When the Ti(Hf)-La(Hf) associate in HfSiO₄ [I4₁/amd] (charge +1, spin 1, about C1 symmetry, nucleus: Ti with 7 O at 1.91 to 2.10 Å, part of the defect, 3.03 Å from the atom with the most spin) is calculated with HSE06, the net spin on the atom (in its Voronoi cell) is -0.005 electrons and the net d spin on the atom (in its PAW sphere) is -0.004 electrons.
We ran PBEsol on vacancy-compensated Er-doped Hf₀.₅Zr₀.₅O₂ in the antipolar Pbca structure, 6.25% Er on cation sites, 1.56% V_O on O sites (coherent with the (111) plane of the polar phase at 0% biaxial strain, in its own most stable orientation, one SQS supercell (Hf₁₅Zr₁₅Er₂O₆₃)) (remark: not checked against measurements; 4f levels left out) and found that its computed band gap (counting any defect levels) is 3.52 eV.
When a single Ni adatom at a close-packed step of Nb(110) is calculated with PBEsol (remark: the same calculation in r2SCAN+rVV10 missed its lab check on barriers), the hopping barrier on the upper terrace is 0.410 eV, the hopping barrier along the step's foot is 0.442 eV, the barrier for descending the step by a hop, from its upper edge is 1.048 eV, the Ehrlich-Schwoebel barrier by a hop (descent saddle less terrace saddle) is 0.737 eV, the barrier for descending the step by exchange, from its upper edge is 0.510 eV and the Ehrlich-Schwoebel barrier by exchange (descent saddle less terrace saddle) is 0.199 eV.
When Cl substituting for N at the Σ5 (210)[001] symmetric tilt grain boundary in rock-salt TiN (one solute atom per 0.80 nm²) is calculated with r2SCAN (remark: not checked against measurements; may not be fully relaxed), the Rice-Wang change in the work of separation per solute atom (negative if embrittling) (solute left where the cleavage finds it) is -1.48 eV, the change in the work of separation per area (solute left where the cleavage finds it) is -0.30 J/m² and the free-surface segregation energy from a substitutional site in bulk TiN (negative if bound) (solute left where the cleavage finds it) is -4.19 eV.
We ran ωB97X-D3(BJ) on gaseous GaMe2(iPr-amd)⁻ (doublet, anion of: (N,N'-diisopropylacetamidinato)dimethylgallium) (remark: the ion is at best metastable) and found that its shortest Ga-C distance (center to ligand) is 2.005 Å, its longest Ga-C distance (center to ligand) is 2.017 Å, its Ga-N distance (center to ligand) is 1.966 Å, its C-Ga-C angle is 113 degrees, its C-Ga-N angle is 117 degrees and its N-Ga-N angle is 70 degrees.
When the Zr(Al)-Zn(Al) associate in wurtzite AlN [P6₃mc] (charge -1, spin 1/2, about Cs symmetry, nucleus: Zr with 5 N at 1.99 to 2.70 Å, part of the defect and with the most spin) is calculated with PBEsol on HSE06 geometries (remark: hardly checked against measurements for such a metal; much of the isotropic part may be the PAW potential's error; the isotropic part is numerically unsure by about 3 MHz; the orbital term is left out, and may be large; the isotropic part lacks core polarization), the isotropic ⁹¹Zr hyperfine coupling a is 68.1 MHz.
When the gas-phase oxidative addition of SiH₂Cl₂ to Mo(C₆H₆)(CO)₂ to form MoH(SiHCl₂)(C₆H₆)(CO)₂ is calculated with ωB97X-D3(BJ) (remark: the bond is only partly broken in the product), the reaction entropy at 298 K and 1 bar is -182.6 J/(mol K) and the zero-point contribution to the reaction enthalpy is 6.1 kJ/mol.
We ran r2SCAN ΔSCF on HSE06 geometries on an O atom (bonded to 2 Si at 1.70 to 1.73 Å and 1 Zr at 2.27 Å; 3.7 Å from the defect's centre; 0.1 Å into the amorphous Hf0.5Zr0.5O2 from the interface) at an O vacancy (charge +2; 3.1 Å into the amorphous SiO2 from the interface) in a stack of amorphous Hf₀.₅Zr₀.₅O₂/amorphous SiO₂ heterostructure (remark: atoms' shifts narrowly missed their lab check; one small model of the interface; includes a wider rearrangement of the stack) and found that its core-level O 1s binding-energy shift (relative to the mean line inside the amorphous Hf0.5Zr0.5O2 without the defect) is 2.70 eV.
When the gas-phase protolysis SiCl(CH3)3 + CH3CH2OH → Si(CH3)3(OCH2CH3) + HCl is calculated with transition-state theory with Eckart tunneling on PW6B95-D3(BJ)//ωB97X-D3(BJ) (remark: the same calculation in ωB97M-V missed its lab check on rates), the log10 of the rate constant in cm³ molecule⁻¹ s⁻¹ (100 °C, high-pressure limit) is -28.2, the log10 of the rate constant in cm³ molecule⁻¹ s⁻¹ (200 °C, high-pressure limit) is -25.5, the log10 of the rate constant in cm³ molecule⁻¹ s⁻¹ (300 °C, high-pressure limit) is -23.7 and the log10 of the rate constant in cm³ molecule⁻¹ s⁻¹ (400 °C, high-pressure limit) is -22.4.
When Pᵢ in MgO [Fm-3m] (defect charge of -1) is calculated with r2SCAN, the on-site force constant of P (softest direction) is 21.6 eV/Å², the on-site force constant of P (intermediate direction) is 21.6 eV/Å² and the on-site force constant of P (stiffest direction) is 41.5 eV/Å².
When the gas-phase dissociative electron attachment e⁻ + InF3(OMe2) → InF2(OMe2) + F⁻ is calculated with CCSD(T)//ωB97X-D3(BJ) (remark: not checked against measurements), the thermochemical threshold energy at 0 K is 1.47 eV.
We ran r2SCAN on a Zn atom (bonded to 4 O; 3.79 Å from the defect) (the higher in shift of 2 such) at an O vacancy with one H 3.4 Å away (charge -1; as H on metal; the missing O was bonded to 4 Zn; the metals nearest to the vacant site are In at 1.8 Å, Zn at 1.9 Å, Zn at 1.9 Å, Zn at 2.7 Å and Zn at 3.1 Å) in amorphous In-Zn oxide (In:Zn = 1:3) (remark: not checked against measurements; a learned potential made the glass; it may ionize in a larger cell; metals trap two of the electrons, and in HSE06 such forms are almost never as stable as charge +1; without the cell's charged background, about 0.2 eV higher per unit of positive charge; with the core hole its sign may differ) and found that its initial-state Zn 1s binding-energy shift (relative to its element's mean in the defect-free film) is -0.02 eV and its initial-state Zn 1s binding-energy shift (relative to the same atom without the defect) is 0.10 eV.
When the gas-phase reaction Mo(CH2CHCH2)Cp(CO)2 + AlH(CH₃)₂ → MoHCp(CO)2 + Al(CH₂CHCH₂)(CH₃)₂ is calculated with ωB97X-D3(BJ), the transition-state entropy at 298 K and 1 bar (relative to the separated reactants, singlet path, step 2 of 2) is -178.4 J/(mol K) and the zero-point contribution to the transition-state enthalpy (relative to the separated reactants, singlet path, step 2 of 2) is 3.6 kJ/mol.
When the band of the Si-O stretch of OH bonded to Si (mixed with the bend of OH bonded to Si; motion of the slab's own bonds; 9 modes per cell) at the reacting site before the step O-H* + Si(nPr)(OMe)3 → O-Si(nPr)(OMe)2* + MeOH on SiO₂(101) (α-cristobalite, 4.9 single silanols/nm²) (lateral cell size 1.6 nm²) is calculated with r2SCAN+rVV10 (remark: such values missed their lab check in r2SCAN+rVV10), the harmonic wavenumber of the band's lowest mode is 889 cm-1, the harmonic wavenumber of the band's highest mode is 957 cm-1, the harmonic wavenumber (as seen by a field normal to the surface) is 930 cm-1 and the harmonic wavenumber (as seen by a field parallel to the surface) is 913 cm-1.
When inward migration of atomic boron at the (100) surface of rhodium (1.7 B/nm², most stable site at depth ≤ 2.15 Å → most stable site at 2.15–4.3 Å depth) is calculated with rev-vdW-DF2 + harmonic transition-state theory (remark: not checked against measurements), the log10 of the rate constant in s⁻¹ (200 °C) is -6.9, the log10 of the rate constant in s⁻¹ (300 °C) is -3.4 and the log10 of the rate constant in s⁻¹ (400 °C) is -0.9.
When the Ru monomer at an A step (square microfacet) on Ru(0001), with Si at every third edge site is calculated with transition-state theory on RPBE with PBEsol's prefactor (remark: the same calculation in r2SCAN+rVV10 missed its lab check on barriers; functionals disagree on its spin; the added element's arrangement is assumed), the rate per path of hopping along the step's foot (25 °C) is 1.6e-06 s⁻¹, the rate per path of hopping along the step's foot (100 °C) is 0.0088 s⁻¹, the rate per path of hopping along the step's foot (250 °C) is 160 s⁻¹ and the rate per path of hopping along the step's foot (400 °C) is 38000 s⁻¹.